Fe_Mo in free-standing monolayer 2H-MoS2 was studied in r2SCAN+rVV10+SOC (remark: such values missed their lab check), where its E(0/−1) - E_VBM equals 1.32 eV, its E_CBM - E(0/−1) equals 0.41 eV, its position of the 0/-1 defect transition level relative to E_vac equals -4.80 eV, its E(−1/−2) - E_VBM equals 2.19 eV, its E_CBM - E(−1/−2) equals -0.46 eV and its position of the -1/-2 defect transition level relative to E_vac equals -3.93 eV.
Ge_i in c-Si (net spin 0 μB at charge +2 and 1 μB at charge +1) was studied in r2SCAN (remark: one charge is never the lowest (negative U); this method missed its lab check), where its E(+2/+1) - E_VBM equals 0.53 eV and its E_CBM - E(+2/+1) equals 0.24 eV.